Simulation summary

Task: estimate the PET-OMAD-S (machine-learned potential) result for hexagonal Au1 C2 Ge1 Hf4 in P$\bar{6}$m2, No. 187.
Answer: volume 15.8 Å³ per atom

Q: What does r2SCAN give for monoclinic As1 Nb3 P5 Ta2 V1 in Cm, No. 8?
A: The volume is 15.7 Å³ per atom.

Task: estimate the r2SCAN result for trigonal Al1 Ga1 In2 Sb4 in P3m1, No. 156.
Answer: density of states within about 0.2 eV of the Fermi energy 0.022 states/eV per atom

Task: estimate the PBEsol+D3(BJ) result for tetragonal Al2 Ge1 S1 in I$\bar{4}$2d, No. 122 (remark: doubtful: it includes the strain energy of another functional's geometry).
Answer: formation energy from the elements -0.39 eV/atom

Q: What does PBEsol give for monoclinic Al1 Ga1 In1 Sb4 Y1 in Pm, No. 6?
A: The theoretical band gap is 0.18 eV.

Q: What does PBEsol give for rhombohedral Na2 O6 Se1 Si1 in R3, No. 146 (under biaxial strain of +1.5% in the (11$\bar{2}$0) plane)?
A: The theoretical band gap is 2.73 eV.

Task: estimate the r²SCAN+rVV10 result for tau-MnAl in P4/mmm (+0.5% uniaxial strain along [100]).
Answer: volume 13.4 Å³ per atom

Task: estimate the r2SCAN result for Sc6SiGeC2 in Fm-3m.
Answer: unit cell dimension a 8.851 Å, calculated density 3.779 g/cm^3, mean distance to the closest neighbouring atom 2.396 Å, minimum first-shell distance around Si 3.129 Å and longest Si–neighbour distance in the first coordination sphere 3.129 Å

Task: estimate the PBEsol result for monoclinic Cu1 In1 Se3 Zr1 in P2$_{1}$/m, No. 11 (remark: without LO-TO splitting).
Answer: maximum zone-center phonon frequency (no LO-TO splitting) 241 1/cm

Q: What does r2SCAN give for trigonal Ga2 La1 Mg1 Ni2 in P$\bar{3}$m1, No. 164 (pressurized to 6 GPa)?
A: The unit cell dimension a is 4.129 Å, the unit cell dimension c is 6.891 Å, the calculated density is 6.855 g/cm^3, the mean distance to the closest neighbouring atom is 2.567 Å, the minimum first-shell distance around Ga is 2.425 Å and the longest Ga–neighbour distance in the first coordination sphere is 2.432 Å.

Q: What does PBEsol give for monoclinic Cd3 Se3 Te1 Zn1 in Pm, No. 6 (remark: doubtful)?
A: The relative permittivity ε$_{r}$ (electronic contribution, averaged over directions) is 8.023 and the zero-frequency electronic refractive index (directional average) is 2.833.

Q: What does r2SCAN give for tetragonal Ga1 In1 Sc1 Zr1 in P4mm, No. 99 (remark: doubtful)?
A: The mean Fermi velocity ⟨v$_{F}$⟩ is 2.692 10⁵ m/s.

Q: What does r²SCAN+rVV10 give for orthorhombic Cd1 Cu2 Ge1 S2 Se2 in Fmm2, No. 42?
A: The directional harmonic mean hole mass ⟨1/m$_{h}$*⟩⁻¹ is 0.315 m_0.

Q: What does PBEsol give for orthorhombic Hf1 Pt3 Sc2 in Immm, No. 71?
A: The bulk modulus is 155 GPa.

Task: estimate the PET-OMat-S (machine-learned potential) result for tetragonal Cd1 Mg2 Pt1 Sr1 in I4mm, No. 107 (remark: without LO-TO splitting).
Answer: maximum zone-center phonon frequency (no LO-TO splitting) 253 1/cm

Task: estimate the evGW@r²SCAN result for GaB2P3 in P3m1.
Answer: theoretical band gap 1.02 eV

Task: estimate the r²SCAN+rVV10 result for rhombohedral Al1 Cl6 Ru1 in R$\bar{3}$m, No. 166 (uniaxial strain ε = -2% along [0001]) (remark: not the ground state).
Answer: net magnetic moment μ 0.00 Bohr magnetons per atom

Task: estimate the PBEsol result for cubic Al1 Mn1 Ni1 W1 in F$\bar{4}$3m, No. 216 (+3% shear deformation between [001] and [110]) (remark: without LO-TO splitting).
Answer: maximum zone-center phonon frequency (no LO-TO splitting) 347 1/cm

Task: estimate the PBEsol+DMFT result for tetragonal Ba1 Ni1 Sb2 V1 in I$\bar{4}$m2, No. 119.
Answer: maximum dynamically screened moment of a d shell in the paramagnetic state 1.629 μ_B, largest instantaneous d-shell magnetic moment 2.496 μ_B and mass enhancement m*/m 2.911

Task: estimate the AK13 result for rhombohedral Ag1 F6 Sb1 in R$\bar{3}$, No. 148.
Answer: theoretical direct band gap 2.550 eV

Task: estimate the GW (G0W0@r²SCAN) result for orthorhombic Al1 Ga1 N3 Sc1 in Imm2, No. 44 (pressurized to 5 GPa).
Answer: theoretical band gap 3.10 eV

Task: estimate the PBEsol result for orthorhombic Cd2 S3 Se1 Zn2 in Cmm2, No. 35.
Answer: formation energy from the elements -0.69 eV/atom

Q: What does r2SCAN give for antifluorite Li$_{2}$Te (under biaxial strain of -0.5% in the (001) plane)?
A: The ε(0) is 8.0.

Q: What does PBEsol give for orthorhombic H2 Hf1 Te1 in Pmn2$_{1}$, No. 31?
A: The volume is 13.3 Å³ per atom.

Task: estimate the optB88-vdW result for Li2IrGa in F-43m.
Answer: theoretical band gap 0.00 eV

Task: estimate the PBEsol result for tetragonal K4 S1 Se1 in P4/mmm, No. 123 (remark: doubtful).
Answer: directional harmonic mean hole mass ⟨1/m$_{h}$*⟩⁻¹ 2.821 m_0

Q: What does HSE06 give for cubic Nb1 Ni2 in Fd$\bar{3}$m, No. 227?
A: The formation energy from the elements is 0.00 eV/atom.

Task: estimate the r2SCAN result for tetragonal Ag1 Se2 Y1 in P$\bar{4}$2$_{1}$m, No. 113 (remark: without LO-TO splitting).
Answer: maximum zone-center phonon frequency (no LO-TO splitting) 197 1/cm

Q: What does PET-OMAD-S (machine-learned potential) give for Ti3MoSi2 in Cmmm?
A: The lowest ω$_{opt}$(Γ) (< 0 if imaginary) is 174.8 1/cm.

Task: estimate the r2SCAN result for tetragonal Ag2 Be1 Ge1 O4 in I$\bar{4}$, No. 82.
Answer: m$_{e}$* 0.32 m_0

Q: What does PBEsol give for hexagonal Mo1 N3 Nb1 Zr1 in P6$_{3}$22, No. 182?
A: The theoretical band gap is 0.00 eV.

Task: estimate the HSE06 result for monoclinic Bi1 Cs2 N2 Sb1 in Cm, No. 8 (remark: doubtful: it relaxed to a cell whose proportions differ from the given one's by over 8%).
Answer: theoretical band gap 0.00 eV